DFT results

Formula & Symmetry & Functional & Conduction-band effective mass [m_e] \\
\hline
Cd$_{4}$HgSTe$_{4}$ & R3m, #160 & r2SCAN meta-GGA & 0.05 \\